DFT results

formula & symmetry & case & method & remark & pair association energy (negative favors association) [eV] \\
\hline
triclinic Ga5 Ge1 In2 P2 Sb6 & #1 & far configuration & MACE-MPA-0 (machine-learned potential) & - & 0.002 \\
Ag8PdZnAl2 & I4mm & far pair & DFT (LDA) & doubtful: it includes the strain energy of another functional's geometry & 0.153 \\
orthorhombic Ba4 Cu1 Pt7 & #20 & middle impurity pair & r²SCAN+SOC & doubtful: it includes the strain energy of another functional's geometry & 0.015 \\
trigonal ordered In₃Ga₆As₁.₅Sb₆.₅Bi & #143 & far configuration & DFT (r2SCAN) & doubtful: the reference from which the result counts may be unsound & -0.059 \\